Simulation summary

Task: estimate the r²SCAN ΔSCF on r²SCAN+rVV10 geometries result for a surface Mo atom (bonded to 10 Mo, and to N of the adsorbate; 0.1 Å above the adsorbate-free surface's top heavy atom) beside intact adsorbed SiMe3(NHSiMe3) on pristine Mo(110) (coverage 0.89 per nm²) (remark: its lab check passed, but had no case like this).
Answer: E$_B$(Mo 3d5/2) (E$_F$ = 0, calibrated to one experimental line) 227.81 eV, Mo 3d5/2 binding energy shift relative to the substrate peak -0.09 eV, Mo 3d5/2 BE shift from the substrate line (initial-state part only) 0.08 eV and Mo 3d5/2 final-state shift vs. the substrate line -0.17 eV